Calculated properties

formula  space group  case  theory  remark  result
Ba$_2$MgTe$_2$Cl$_2$  I4/mmm, No. 139  -  DFT-PBEsol  -  volume per atom 35.0 A^3/atom
HgZnSeTe  R3m, No. 160  -  SevenNet-l3i5+D3(BJ) (machine-learned potential)  -  E$_f$ -0.30 eV per atom
Cs$_2$SeI$_4$  I4/mmm, No. 139  -2.4% (001) biaxial strain  r²SCAN+D3(BJ)  without LO-TO splitting  highest optical phonon frequency at Γ 142 cm^-1
MgCu2SiSe4  Pmn21  +6.75% shear strain between [010] and [100]  DFT-r2SCAN  -  strain energy E$_s$ 7.553 meV/atom; shear stress 1.634 GPa